compound  space group  functional  net moment [μB per atom]
Mn2FeGe3  Cmmm  r2SCAN meta-GGA  1.03